DFT results

Calculations on W2HfBaK2O9(01-11) surface (P3m1) with DFT (r2SCAN) yield a surface energy of 1.10 J/m2.
Calculations on the (010) surface of Ni11OsP4 (P1) (no spin) with DFT (r2SCAN) yield a surface energy of 1.55 J/m2.
With DFT (r2SCAN), we obtain for Ni21Mo2B6(110) surface (Fm-3m) a surface energy of 2.67 J/m2.
Calculations on Cu3O4(100) surface (C2/m) with DFT (r2SCAN) yield a surface energy of 0.25 J/m2.
Calculations on the (100) surface of Ag2PbBeS4 (I-4) with r2SCAN+rVV10 yield a surface energy of 0.62 J/m2.
Calculations on AuCuTi2Si2(114) surface (Immm) with DFT (r2SCAN) yield a surface energy of 1.72 J/m2.
With DFT (r2SCAN), we obtain for Nb10O23(001) surface (C2/m) a surface energy of 0.68 J/m2.
Calculations on the (10-1) facet of SrCaSiO4 (calcium strontium orthosilicate) (P21/c) with DFT (r2SCAN) yield a surface energy of 0.90 J/m2.
With DFT (r2SCAN), we obtain for Sn6Co3NiTe6(02-21) surface (R-3) a surface energy of 0.61 J/m2.
With DFT (r2SCAN), we obtain for Au4BaRb2(001) surface (Immm) a surface energy of 0.11 J/m2.
Calculations on the (11-20) surface of Co4Al5Si (P3m1) with DFT (r2SCAN) yield a surface energy of 1.88 J/m2.
With r2SCAN+D4, we obtain for the (0001) surface of HfCl2 (P63/mmc) a surface energy of 0.10 J/m2.
With r2SCAN+rVV10, we obtain for NbTl3S4(120) surface (Pnma) a surface energy of 0.31 J/m2.
With r2SCAN+rVV10, we obtain for the (101) surface of As2Se3 (C2/m) a surface energy of 0.25 J/m2.
Calculations on the (011) surface of Ca2CO4 (Pnma) with DFT (r2SCAN) yield a surface energy of 0.83 J/m2.
Calculations on Os4Re4HfScHo2(10-12) surface (P3m1) with DFT (r2SCAN) yield a surface energy of 2.51 J/m2.